DFT results

formula, case, functional, remark, "removal energy of the most easily removed site found, with surface species providing any ligands [eV]"
"hydroxylated monoclinic HfO2(001), with 7.6 bridging OH per nm², after adsorbing 0.9 HCl per nm²", "removal of one surface atom as H2O(g), 1.05 nm² cell", RPBE//r2SCAN+rVV10, not checked against measurements; an upper bound, 0.84
"fluorinated bixbyite Y2O3(111), with 3.1 bridging F per nm², after adsorbing 2.1 HF per nm²", "removal of one surface atom as H2O(g), 1.94 nm² cell", HSE06//r2SCAN+rVV10, not checked against measurements; an upper bound, 1.40
F/W(100) with 10.0 F atoms nm⁻² adsorbed on the originally clean surface, "removal of one surface atom as WF4(g), 0.80 nm² supercell", rev-vdW-DF2//r2SCAN+rVV10, not checked against measurements; an upper bound; r2SCAN+rVV10's magnetism here may be an artefact, 7.25
"GaN (0001) face bearing H2O on one in four first-layer Ga atoms and OH on all the others, once Br has displaced 5.7 OH/nm²", "removal of one surface atom as GaBr3(g), 1.05 nm² supercell", RPBE//r2SCAN+rVV10, "not checked against measurements; a rebuilt layer, which a real surface needn't reach; an upper bound; the polar slab has an unscreened field; the starting surface has a lower form", 3.76
"Ge(100)-(2×1), with one H on each dimer atom, after adsorbing 1.6 HF per nm²", "removal of one surface atom as GeF2(g), 1.28 nm² cell", HSE06//r2SCAN+rVV10, "not checked against measurements; a rebuilt layer, which a real surface needn't reach; an upper bound", 2.22
"Si(100) slab with S surface coverage of 3.4 atoms per square nanometre, built from the bare p(2×2) surface with buckled dimers", "removal of one surface atom as SiS(g), 1.18 nm² supercell", rev-vdW-DF2//r2SCAN+rVV10, "not checked against measurements; a rebuilt layer, which a real surface needn't reach; an upper bound", 3.92
"initially bare GaAs(110), after adsorbing 17.7 F per nm²", "removal of one surface atom as GaF(g), 1.35 nm² cell", r2SCAN+rVV10, "not checked against measurements; a rebuilt layer, which a real surface needn't reach; an upper bound", 4.37
"bare TaN(100) in the cubic structure following oxygen adsorption, 15.6 × 10¹⁴ cm⁻² O added", "removal of one surface atom as Ta(g), 0.77 nm² supercell", r2SCAN+rVV10, "not checked against measurements; a rebuilt layer, which a real surface needn't reach; an upper bound; r2SCAN+rVV10's magnetism here may be an artefact; the slab may be too thin; the starting surface has a lower form", 14.56
F/Cu(100) with 1.0 F atoms nm⁻² adsorbed on the originally clean surface, "removal of one surface atom as Cu(g), 1.01 nm² supercell", r2SCAN+rVV10, not checked against measurements; an upper bound, 4.52
"SrO-terminated, hydroxylated and reconstructed tetragonal SrTiO3(001) surface with two-Sr-bridging OH and lattice OH, after uptake of 6.6 HCl per nm²", "removal of one surface atom as H2O(g), 1.21 nm² supercell", RPBE//r2SCAN+rVV10, "not checked against measurements; a rebuilt layer, which a real surface needn't reach; an upper bound", 0.71
"initially bare Rh(100), after adsorbing 27.9 H per nm²", "removal of one surface atom as Rh(g), 1.15 nm² cell", RPBE//r2SCAN+rVV10, not checked against measurements; an upper bound; r2SCAN+rVV10's magnetism here may be an artefact, 6.63
"initially bare ZrN(100), after replacing 2.4 N per nm² by 3 Cl each", "removal of one surface atom as ZrCl(g), 0.84 nm² cell", r2SCAN+rVV10, not checked against measurements; an upper bound, 7.90
restructured bare (0001) surface of β-Si3N4 following adsorption of 9.3 hydrogen atoms per square nanometer, "removal of one surface atom as NH3(g), 1.50 nm² supercell", RPBE//r2SCAN+rVV10, "not checked against measurements; a rebuilt layer, which a real surface needn't reach; an upper bound", 4.24
"restructured, hydroxylated h-La2O3(0001) surface bearing OH, after uptake of 5.0 HCl molecules per nm²", "removal of one surface atom as H2O(g), 1.20 nm² supercell", RPBE//r2SCAN+rVV10, "not checked against measurements; a rebuilt layer, which a real surface needn't reach; an upper bound", 1.03
"Br adsorbed on clean InP(110), coverage 16.3 nm⁻²", "removal of one surface atom as InBr2(g), 1.47 nm² supercell", rev-vdW-DF2//r2SCAN+rVV10, "not checked against measurements; a lower structure may exist; a rebuilt layer, which a real surface needn't reach; an upper bound", 2.63
"Cl-covered diamond(100) at 15.8 Cl atoms/nm², starting from the clean (2×1) symmetric-dimer surface", "removal of one surface atom as CCl2(g), 1.01 nm² supercell", RPBE//r2SCAN+rVV10, "not checked against measurements; a rebuilt layer, which a real surface needn't reach; an upper bound; r2SCAN+rVV10's magnetism here may be an artefact", 4.11
"initially clean VN(100) with 6.0 nm⁻² of N replaced, each by 3 Cl", "removal of one surface atom as VCl4(g), 0.67 nm² supercell", rev-vdW-DF2//r2SCAN+rVV10, "not checked against measurements; a rebuilt layer, which a real surface needn't reach; an upper bound; its electronic state is in doubt", 2.12
"rearranged form of α-cristobalite SiO2(101) with NH2, after adsorbing 2.5 HF per nm²", "removal of one surface atom as H2O(g), 1.63 nm² cell", r2SCAN+rVV10, "not checked against measurements; an upper bound; the surface is metastable, as it has a lower form", 5.57
F/Pd(111) with 15.3 F atoms nm⁻² adsorbed on the originally clean surface, "removal of one surface atom as PdF2(g), 0.79 nm² supercell", RPBE//r2SCAN+rVV10, "not checked against measurements; a rebuilt layer, which a real surface needn't reach; an upper bound; its electronic state is in doubt; r2SCAN+rVV10's magnetism here may be an artefact", 1.62
F/Ru(10-10) with 17.4 F atoms nm⁻² adsorbed on the originally clean surface, "removal of one surface atom as RuF4(g), 0.92 nm² supercell", RPBE//r2SCAN+rVV10, "not checked against measurements; a rebuilt layer, which a real surface needn't reach; an upper bound; its electronic state is in doubt; r2SCAN+rVV10's magnetism here may be an artefact", -0.21
"initially bare Nb(110), after adsorbing 6.5 F per nm²", "removal of one surface atom as NbF3(g), 0.92 nm² cell", rev-vdW-DF2//r2SCAN+rVV10, not checked against measurements; an upper bound, 7.40
"initially bare Ag(111), after adsorbing 1.2 N per nm²", "removal of one surface atom as Ag(g), 0.86 nm² cell", r2SCAN+rVV10, not checked against measurements; an upper bound, 3.65
pristine CoSi2(111) slab with Si-Co-Si trilayer termination after O adsorption at 16.4 per nm², "removal of one surface atom as CoO(g), 1.10 nm² supercell", RPBE//r2SCAN+rVV10, "not checked against measurements; a rebuilt layer, which a real surface needn't reach; an upper bound; r2SCAN+rVV10's magnetism here may be an artefact; the slab may be too thin", 7.56
"4H polytype SiC(11-20), adsorbed I coverage 3.7 nm⁻² on the initially clean surface", "removal of one surface atom as SiI(g), 1.07 nm² supercell", HSE06//r2SCAN+rVV10, not checked against measurements; an upper bound, 8.23
asymmetric-dimer Si0.5Ge0.5(100)-p(2×2) dosed from the pristine state to 8.2 adsorbed Br per nm², "removal of one surface atom as SiBr2(g), 1.23 nm² supercell", HSE06//r2SCAN+rVV10, "not checked against measurements; a rebuilt layer, which a real surface needn't reach; an upper bound; one random arrangement of the alloy", 2.43
"AlN(0001) with 75% of the surface Al atoms terminated by NH2 and 25% by NH3, after adsorption of 6.0 HCl/nm²", "removal of one surface atom as NH3(g), 1.00 nm² supercell", HSE06//r2SCAN+rVV10, not checked against measurements; an upper bound; the polar slab has an unscreened field, 0.46